Calculated properties

With r2SCAN, harmonic, we obtain for rhombohedral BiNaTe₂ [R-3m, No. 166] (element: Na) a one-dimensional root-mean-square displacement of sodium at 298 K from r2SCAN of 0.171 Å.